formula; symmetry; case; functional; result; expt.
CdMg3CaB; P-3m1, No. 164; -; DFT (r2SCAN); E_f -0.1 eV/atom; -
BiGaO3; R3c; -; DFT (r2SCAN); low-frequency dielectric constant 38; -
Zn3LuNa2Ge3; P3m1, No. 156; -; DFT (r2SCAN); "density 5.92 g/cm3; formation energy ΔEcp relative to the most competing phases 33 meV atom⁻¹; cohesive energy 2.81 eV/atom; D(EF) 0.25 per eV per atom"; -
Ga8Tc3Y3; Immm, No. 71; -; DFT (r2SCAN); magnetic moment per atom 0.0 μB/atom; -
ThLiTeF3; P-6m2, No. 187; start: r²SCAN; G0W0 from r²SCAN; "lowest direct QP gap from one-shot GW starting from r2SCAN 1.43 eV; smallest vertical gap minus band gap by single-shot GW on r2SCAN orbitals 0.39 eV"; -
Nb2InCS2; P-3m1, No. 164; -; optB86b-vdW; calculated bandgap energy 0.0 eV; -
NaTaO2; P63/mmc; -; hybrid DFT (HSE06); calculated bandgap energy 2.4 eV; -
Hg8PtMg; P4/mmm, No. 123; no spin; DFT (r2SCAN); V/N 23 Å^3/atom; -
Ti2CoLiO6; R3, No. 146; -; r²SCAN+rVV10; E_f -2.7 eV/atom; -
RbTaO4H2; Ama2, No. 40; -; DFT (r2SCAN); magnetic moment per atom 0.0 μB/atom; -
VRbO2F2; Amm2, No. 38; -; DFT (r2SCAN); "density 3.83 g/cm3; formation energy ΔEcp relative to the most competing phases 10 meV atom⁻¹; cohesive energy 4.98 eV/atom"; -
Hg3Cs2Se4; Ibam, No. 72; -; DD-RSH-CAM with spin-orbit coupling; calculated bandgap energy 2.8 eV; band gap 2.1 eV